crystal  symmetry  functional  Poisson's ratio (Voigt–Reuss–Hill average)  longitudinal wave velocity of the polycrystalline aggregate [km/s]  aggregate shear-wave velocity VS [km/s]  Debye characteristic temperature from elastic data [K]
Sc2Mn2PbSi  Imma  DFT (r2SCAN)  0.237  5.021  2.947  360.7
RuPdAs  F-43m  DFT (PBEsol)  0.337  5.456  2.706  362.2